DFT results

clean (110) surface of molybdenum, full inhibitor layer of methanethiol (bound by MeSH → CH3S* + ½ H2), lateral cell area 1.54 nm², 7.8 molecules per square nanometre / RPBE//r2SCAN+rVV10 (remark: r2SCAN+rVV10 missed its lab check on layers' densities and losses; its electronic state is in doubt) / reaction energy per molecule, averaged over the layer: -1.14 eV / reaction energy for re-adsorption of the most weakly bound molecule: 0.03 eV
methylated amorphous SiO2 (a model of SiOCH), with 2.8 Si-CH3 and 1.4 OH per nm², full inhibitor layer of FC6H4NH2 (bound by FC6H4NH2 → C6H5NF* + H*, opening a bond of the surface), 1.45 nm² cell, 3.4 molecules per nm² / ωB97M-V//r2SCAN+rVV10 (remark: r2SCAN+rVV10 missed its lab check on layers' densities and losses; one patch of a glass that a learned potential made; the slab may have a lower form; this layer may not form) / reaction energy per molecule, averaged over the layer: -0.56 eV / reaction energy for re-adsorption of the most weakly bound molecule: -0.42 eV
clean (111) surface of copper, full inhibitor layer of FC6H4NH2 (bound by FC6H4NH2 → C6H5NF* + ½ H2), lateral cell area 1.48 nm², 5.4 molecules per square nanometre / r2SCAN+rVV10 (remark: this method missed its lab check on layers' densities and losses; the full layer is unfavourable at 200 °C and 100 Pa) / reaction energy per molecule, averaged over the layer: -0.36 eV / reaction energy for re-adsorption of the most weakly bound molecule: -0.19 eV
clean (0001) surface of ruthenium, full inhibitor layer of benzenethiol (bound by PhSH → C6H5* + S* + ½ H2), lateral cell area 1.57 nm², 1.9 molecules per square nanometre / RPBE//r2SCAN+rVV10 (remark: r2SCAN+rVV10 missed its lab check on layers' densities and losses; the first product reacted further; this form may be reached only by further steps) / reaction energy per molecule, averaged over the layer: -2.13 eV / reaction energy for re-adsorption of the most weakly bound molecule: -1.61 eV
clean (100) surface of TiN, full inhibitor layer of trichloro(propyl)silane (bound by Si(nPr)Cl3 → SiC3H7Cl2* + Cl*), lateral cell area 1.78 nm², 1.7 molecules per square nanometre / r2SCAN+rVV10 (remark: this method missed its lab check on layers' densities and losses; its electronic state is in doubt) / reaction energy per molecule, averaged over the layer: -2.40 eV / reaction energy for re-adsorption of the most weakly bound molecule: -2.27 eV